First-principles data

| crystal | space group | case | functional | remark | result |
|---|---|---|---|---|---|
| FeGe2MnY | - | (100) slab, ≈8 Å thick, Mn → Re substitution at the outermost Mn sites | r²SCAN | - | density of electronic states g(E) within roughly 0.2 eV on either side of the Fermi level 0.607 states/eV per atom; DOS spin polarization near E_F -9.05 %; largest single-site spin moment (m_max) 2.735 Bohr magnetons |
| Ca2HfIr3 (10-10) surface | P63/mmc | 14.7 Å thick | r²SCAN | doubtful | density of electronic states g(E) within roughly 0.2 eV on either side of the Fermi level 0.636 states/eV per atom |
| Ag3Sn4 | C2/m | - | HLE17 | - | density of electronic states g(E) within roughly 0.2 eV on either side of the Fermi level 0.393 states/eV per atom |
| NbNi2Pt6 (100) surface | C2/m | 11.0 Å thick | r²SCAN | - | density of electronic states g(E) within roughly 0.2 eV on either side of the Fermi level 0.847 states/eV per atom |